Task: estimate the SevenNet-0 (machine-learned potential) result for V₃MoB₄ [#6].
Answer: transverse wave speed cT in a polycrystalline solid 3.910 km/s and θD from elastic constants 617.3 K

Task: estimate the DFT-PBEsol result for Fe₃Co [#129].
Answer: transverse wave speed cT in a polycrystalline solid 3.413 km/s and θD from elastic constants 509.2 K